Simulation summary

At the transition-state theory on RPBE with r2SCAN+rVV10's prefactor level, a single Mn adatom at a close-packed step on vicinal Ir(100) (remark: the same calculation in r2SCAN+rVV10 missed its lab check on barriers) shows a rate per path of hopping on the terrace (25 °C) of 9.2 s⁻¹, a rate per path of hopping on the terrace (100 °C) of 2000 s⁻¹, a rate per path of hopping on the terrace (250 °C) of 890000 s⁻¹ and a rate per path of hopping on the terrace (400 °C) of 2.6e+07 s⁻¹.
According to transition-state theory on RPBE with r2SCAN+rVV10's prefactor, a single Rh adatom at a close-packed step on vicinal Pt(100) (remark: the same calculation in r2SCAN+rVV10 missed its lab check on barriers; functionals disagree on its spin) has a rate per path of hopping on the terrace (25 °C) of 3.5e-05 s⁻¹, a rate per path of hopping on the terrace (100 °C) of 0.090 s⁻¹, a rate per path of hopping on the terrace (250 °C) of 680 s⁻¹ and a rate per path of hopping on the terrace (400 °C) of 97000 s⁻¹.
At the transition-state theory on r2SCAN+rVV10 level, a single Ru atom adsorbed at the B step edge (triangular microfacet) of Ag(111) (remark: this method missed its lab check on barriers; the adatom is metastable, as it's lower once it enters or rearranges the surface; only a scale, as the barrier is under 3 kT) shows a rate per path of hopping on the terrace (25 °C) of 7e+11 s⁻¹, a rate per path of hopping on the terrace (100 °C) of 8.4e+11 s⁻¹, a rate per path of hopping on the terrace (250 °C) of 1e+12 s⁻¹ and a rate per path of hopping on the terrace (400 °C) of 1.1e+12 s⁻¹.
At the transition-state theory on PBEsol level, a single Ti adatom at a B step (with a triangular microfacet) of Ru(0001) (remark: the same calculation in r2SCAN+rVV10 missed its lab check on barriers) shows a rate per path of hopping on the terrace (25 °C) of 1.3e+06 s⁻¹, a rate per path of hopping on the terrace (100 °C) of 2.7e+07 s⁻¹, a rate per path of hopping on the terrace (250 °C) of 8e+08 s⁻¹ and a rate per path of hopping on the terrace (400 °C) of 5.3e+09 s⁻¹.